First-principles data

With r2SCAN on r2SCAN+rVV10 geometries, we obtain for a Cl atom (in Cl3Ge; bonded to Ge, and to Zr of the surface; one of 2 alike) of reacted GeCl4 (split into Cl3Ge (on O and Zr) and Cl (on Zr)) on clean m-ZrO$_2$($\bar{1}$11) (surface concentration Γ = 0.75 nm⁻²) (remark: other products may be lower) a ground-state partial charge on Cl from Bader analysis of -0.54 e, a Bader atomic charge q(Cl) in the core-hole final state, hole charge counted of 0.10 e, a Bader electrons gained by the adsorbate upon core-hole creation (overestimates the charge transfer) of 0.19 and an initial-state Cl 2p3/2 CLS range over like atoms (max − min) of 0.22 eV.
Calculations on a Cl atom (in Cl3Si; bonded to Si) of reacted SiCl4 (split into Cl3Si (on O and Ti) and Cl (on Ti)) on pristine (101) facet of anatase TiO$_2$ (surface concentration Γ = 0.86 nm⁻²) with r2SCAN on r2SCAN+rVV10 geometries (remark: other products may be lower) yield a ground-state partial charge on Cl from Bader analysis of -0.71 e, a Bader atomic charge q(Cl) in the core-hole final state, hole charge counted of 0.05 e and a Bader electrons gained by the adsorbate upon core-hole creation (overestimates the charge transfer) of 0.21.
With r2SCAN on r2SCAN+rVV10 geometries, we obtain for a Cl atom (bonded to Ga) of intact adsorbed GaCl3 on surface-hydroxylated m-HfO$_2$($\bar{1}$11) (2.3 OH_t and 2.3 OH_br per nm²) (surface concentration Γ = 0.76 nm⁻²) a ground-state partial charge on Cl from Bader analysis of -0.59 e, a Bader atomic charge q(Cl) in the core-hole final state, hole charge counted of 0.13 e and a Bader electrons gained by the adsorbate upon core-hole creation (overestimates the charge transfer) of 0.16.
With r2SCAN on r2SCAN+rVV10 geometries, we obtain for a Cl atom (bonded to Si, and to Ti of the surface; Cl-Si 2.35 Å, Cl-surface Ti 2.52 Å; one of 2 alike) of intact adsorbed SiMeCl3 on pristine TiN(100) (surface concentration Γ = 0.86 nm⁻²) (remark: at best metastable, as a reacted form is lower) a ground-state partial charge on Cl from Bader analysis of -0.74 e, a Bader atomic charge q(Cl) in the core-hole final state, hole charge counted of -0.06 e and a Bader electrons gained by the adsorbate upon core-hole creation (overestimates the charge transfer) of 0.44.
Calculations on a Cl atom (in Cl3Si; bonded to Si; one of 3 alike) of reacted SiCl4 (split into Cl3Si (on Si) and Cl (on Si)) on bare silicon (111) in the adatom and rest-atom (2×2) reconstruction (surface concentration Γ = 0.65 nm⁻²) with r2SCAN on r2SCAN+rVV10 geometries (remark: the real surface's full reconstruction is left out; other products may be lower) yield a ground-state partial charge on Cl from Bader analysis of -0.74 e, a Bader atomic charge q(Cl) in the core-hole final state, hole charge counted of -0.01 e and a Bader electrons gained by the adsorbate upon core-hole creation (overestimates the charge transfer) of 0.33.
With r²SCAN, we obtain for Cl at a vacancy trap on the N sublattice of hexagonal NbN [P$\bar{6}$m2, hexagonal] (Cl with 6 Nb and 8 N neighbors) a net Bader charge of chlorine of -0.95 e and a Cl Bader volume of 13.2 Å³.
With r2SCAN on r2SCAN+rVV10 geometries, we obtain for a Cl atom (bonded to Si; Cl-Si 2.04 Å; one of 4 alike) of intact adsorbed Si2Cl6 on clean Ge(100)-p(2×2) with buckled dimers (surface concentration Γ = 0.78 nm⁻²) (remark: at best metastable, as a reacted form is lower) a ground-state partial charge on Cl from Bader analysis of -0.73 e, a Bader atomic charge q(Cl) in the core-hole final state, hole charge counted of 0.01 e, a Bader electrons gained by the adsorbate upon core-hole creation (overestimates the charge transfer) of 0.37 and an initial-state Cl 2p3/2 CLS range over like atoms (max − min) of 0.36 eV.
With r²SCAN, we obtain for Cl$_\text{i}$ diffusion in cubic HfC [Fm$\bar{3}$m, cubic] (in its stable configuration Cl displaces C and occupies its site, at the highest-energy transition state for 3D diffusion, Cl coordinated by 4 C and 3 Hf) a net Bader charge of chlorine of -0.62 e and a Cl Bader volume of 12.0 Å³.
With r²SCAN, we obtain for one chlorine atom introduced into the amorphous Al$_{60}$Ti$_{40}$ structure (in one cell, at the highest saddle of the easiest endless path, with nearby atoms Al 2.24, Ti 2.35, Ti 2.42 Å away) (remark: a learned potential made the glass) a QTAIM charge on Cl of -1.04 e, an estimated partial volume per Cl atom of 28.0 Å³, a change in the cell's magnetic moment on adding Cl of 1.02 μB and a max. displacement u$_{max}$ of the host atoms (reached by Al) of 2.23 Å.
With r2SCAN on r2SCAN+rVV10 geometries, we obtain for a Cl atom (in AlCl2; bonded to Al; one of 2 alike) of the adsorbed product of the step N-H* + AlCl3 → N-AlCl2* + HCl on low-cristobalite SiO$_2$(101) covered with NH$_2$ at an areal density of 4.9 nm⁻² (surface concentration Γ = 0.61 nm⁻²) (remark: one of several forms of this termination; the surface is metastable, as it has a lower form; the product may have lower forms) a ground-state partial charge on Cl from Bader analysis of -0.82 e, a Bader atomic charge q(Cl) in the core-hole final state, hole charge counted of 0.02 e and a Bader electrons gained by the adsorbate upon core-hole creation (overestimates the charge transfer) of 0.13.
With r2SCAN on r2SCAN+rVV10 geometries, we obtain for a Cl atom (in Cl3Si; bonded to Si; Cl-Si 2.11 Å) of the adsorbed product of the step Si2Cl6 → SiCl3* + SiCl3* (SiCl3 = trichlorosilyl) on pristine MgO(100) (surface concentration Γ = 0.71 nm⁻²) (remark: the product may have lower forms) a ground-state partial charge on Cl from Bader analysis of -0.76 e, a Bader atomic charge q(Cl) in the core-hole final state, hole charge counted of 0.00 e and a Bader electrons gained by the adsorbate upon core-hole creation (overestimates the charge transfer) of 0.15.
With r2SCAN on r2SCAN+rVV10 geometries, we obtain for a Cl atom (in Cl2HSi; bonded to Si, and to Ga of the surface) of reacted SiHCl3 (split into Cl2HSi (on Ga and O) and Cl (on Ga)) on bare β-Ga2O3(010) (coverage 0.73 per nm²) (remark: the surface is metastable, as it has a lower form; other products may be lower) a ground-state partial charge on Cl from Bader analysis of -0.72 e, a Bader atomic charge q(Cl) in the core-hole final state, hole charge counted of 0.00 e and a Bader electrons gained by the adsorbate upon core-hole creation (overestimates the charge transfer) of 0.19.